DFT results

| compound | symmetry | case | functional | remark | result |
|---|---|---|---|---|---|
| In2PN | P-4m2 | - | DFT (LDA) | doubtful: it includes the strain energy of another functional's geometry | E_mix (ref. InP and InN, both F-43m) 152.7 meV/atom |
| titania | C222_1 | substitutional F impurity at the O site (site 3 of 3), substitution level 1/24 | DFT-PBEsol | doubtful: it includes the strain energy of another functional's geometry | energy of substitution 0.69 eV |
| rock salt sodium fluoride (001) | Fm-3m | 4.7 Å thick film | DFT-PBE | - | mean distance to the closest neighbouring atom 2.336 angstrom; distance between the top and bottom atomic planes of the slab 2.367 angstrom; shortest nearest-neighbor distance 2.336 angstrom |
| Ge2Si | P3m1 | neutral Ge vacancy (next to 1 Ge and 3 Si), 24-atom supercell, Ge-rich conditions | DFT (r2SCAN) | doubtful | formation energy 2.71 eV |